Computed values

HSE06 on r2SCAN+rVV10 geometries gives a free-standing HfO2 slab (parent phase: antipolar orthorhombic Pbca, orientation: (001), cation layers: 2) (indices based on a 10.0 × 5.2 × 5.0 Å unit cell, bare surfaces) (remark: not checked against measurements; the film left that phase as it relaxed, and what it became depends on the search) a surface excess energy per unit area relative to the parent crystal, averaged over both sides of 1.106 J m⁻² and an energy above the bulk monoclinic (P21/c) polymorph of 956.0 meV per cation.